Computed values

The etch step (*Ge)(*GeF)(*Si)SiF → the surface without it + SiF2(g) (SiF2 leaving, with its neighbour's F) on Si0.5Ge0.5(100)-(2×1) with its dimer atoms each bearing one F (at a site where one Si atom starts bonded to F at 1.59, Si at 2.36, Ge at 2.39, Ge at 2.47 Å, 1.22 nm² cell) was studied in rev-vdW-DF2//r2SCAN+rVV10 (remark: not checked against measurements; one random arrangement of the alloy), where its reaction energy with products at infinite separation, best site found equals 2.36 eV.
the reaction Cu(CF3C(O)CC(CF3)O)(cod)* → Cu(cod)* + CF3C(O)CC(CF3)O* on Al-terminated θ-CuAl2(001) (cod: 1,5-cyclooctadiene) was studied in RPBE//rev-vdW-DF2 (remark: this method puts whole depositions too far uphill), where its reaction energy relative to isolated adsorbed species, without coadsorbate interactions equals -1.07 eV.
The reaction Si-C + H2S → Si-SH + H-C of one molecule with one Si-C bond in a-SiCN:H with 39 at.% H (modeled as Si36N22C28H54) (at one 1.92 Å bond picked for a low transition state, with the attacked Si bonded to 2 N and 2 C, and the leaving C to 1 H and 3 Si at angles of 93°, 102° and 146° to the bond) was studied in r2SCAN+rVV10 (remark: this method missed its lab check on reaction energies; the glass is a bond-switching model), where its energy of reaction from the separated gas molecule and glass, negative when energetically favored equals -0.59 eV.
CH3CH(CH3)OH(ads) → CH3CH(CH2)OH(ads) + H(ads) on the Cu(111) surface was studied in RPBE//rev-vdW-DF2 (remark: not checked against measurements), where its reaction energy relative to isolated adsorbed species, without coadsorbate interactions equals 1.08 eV.
Within optB88-vdW//rev-vdW-DF2, MoOCl3(ads) → MoCl3(ads) + O(ads) on the Mo(110) surface (remark: this method puts whole depositions too far uphill) is found to have a reaction energy relative to isolated adsorbed species, without coadsorbate interactions of 0.08 eV.
Within rev-vdW-DF2, the reaction Me-amd* → CH3NC(CH3)NCH2* + H* on Al/Ni-terminated NiAl(110) (Me-amd: N,N'-dimethylacetamidinate) (remark: not checked against measurements) is found to have a reaction energy relative to isolated adsorbed species, without coadsorbate interactions of 0.25 eV.
Within r2SCAN+rVV10//rev-vdW-DF2, the reaction WBr* → W* + Br* on W(110) (remark: this method puts whole depositions too far uphill) is found to have a reaction energy relative to isolated adsorbed species, without coadsorbate interactions of -0.20 eV.
The reaction N-H* + MoO2Cl2 → N-MoO2Cl* + HCl at a full inhibitor layer of 1,2-ethanedithiol (bound by ethanedithiol + NH2* → C2H5S2* + NH3; 3.4 per nm²), less one molecule per cell, on amorphous Si3N4 with 4.3 NH2 and 4.3 NH per nm² (1.16 nm² cell) was studied in r2SCAN+rVV10 (remark: not checked against measurements; its edge-sharing tetrahedra may be unusually reactive; one patch of a glass that a learned potential made; the reference layer relaxed to a lower form; the slab has a lower form), where its reaction energy from the separated reactants to the adsorbed products equals -0.30 eV and its reaction energy to the fully separated products, referenced to the separated reactants equals 0.06 eV.
Within RPBE//rev-vdW-DF2, the surface reaction CHNH_ads → CNH_ads + H_ads on TiN(100), N/Ti termination (remark: not checked against measurements) is found to have a reaction energy relative to isolated adsorbed species, without coadsorbate interactions of 1.32 eV.
Within optB88-vdW//r2SCAN+rVV10, the reaction O-H* + Hf(NMe2)4 → O-Hf(NMe2)3* + HNMe2 (Hf(NMe2)4 = tetrakis(dimethylamido)hafnium) at a full inhibitor layer of 1,3-diisopropylimidazol-2-ylidene (bound by IiPr + H* → C9H17N2*; 0.7 per nm²) on amorphous SiO2 with 4.1 OH/nm² (1.45 nm² cell) (remark: not checked against measurements; one patch of a glass that a learned potential made; the slab has a lower form) is found to have a reaction energy from the separated reactants to the adsorbed products of -2.46 eV and a reaction energy to the fully separated products, referenced to the separated reactants of -1.75 eV.
Within rev-vdW-DF2, CH2NH(ads) → CHNH(ads) + H(ads) on Si-terminated tetragonal MoSi2(112) (remark: not checked against measurements) is found to have a reaction energy relative to isolated adsorbed species, without coadsorbate interactions of 0.31 eV.
Within r2SCAN+rVV10//rev-vdW-DF2, CCOH(ads) → CCO(ads) + H(ads) on the Rh(211) surface (remark: not checked against measurements; the slab's lower magnetic state isn't used) is found to have a reaction energy relative to isolated adsorbed species, without coadsorbate interactions of -0.17 eV.
Within rev-vdW-DF2, *SiH2N(CH3)2 → *N(CH3)2 + *SiH2 on the Si-terminated (111) facet of C54-TiSi2 (remark: not checked against measurements) is found to have a reaction energy relative to isolated adsorbed species, without coadsorbate interactions of 0.28 eV.
Within HSE06-D3(BJ)//r2SCAN+rVV10, the reaction O-[C5H13O2Si]* + Hf(NMe2)4 → O-Hf(NMe2)3* + [C5H13O2Si]NMe2 (Hf(NMe2)4 = tetrakis(dimethylamido)hafnium) at a full inhibitor layer of trimethoxy(propyl)silane (bound by Si(nPr)(OMe)3 + H* → SiC5H13O2* + CH4O; 2.0 per nm²) on a-WO3 with 4.1 OH/nm² (W native oxide model) (1.46 nm² cell) (remark: not checked against measurements; its electronic state is in doubt; one patch of a glass that a learned potential made) is found to have a reaction energy to the fully separated products, referenced to the separated reactants of -0.30 eV.
Within rev-vdW-DF2, the decomposition SiCH2CHCH2* → CH2CHCH2* + Si* over Ni-terminated δ-Ni2Si(100), indexed with b < a < c (remark: not checked against measurements; the surface itself rearranges) is found to have a reaction energy relative to isolated adsorbed species, without coadsorbate interactions of 0.12 eV.
The reaction [C6H6N]* + Hf(MeCp)2Me2 → Me* + [C6H6N]Hf(MeCp)2Me (Hf(MeCp)2Me2 = dimethylbis(methylcyclopentadienyl)hafnium) at a full inhibitor layer of aniline (bound by aniline + OH* → C6H6N* + H2O; 4.2 per nm²), less one molecule per cell, on amorphous HfO2 with 6.7 OH/nm² (1.19 nm² cell) was studied in r2SCAN+rVV10 (remark: not checked against measurements; one patch of a glass that a learned potential made), where its reaction energy from the separated reactants to the adsorbed products equals -0.53 eV and its reaction energy to the fully separated products, referenced to the separated reactants equals 0.65 eV.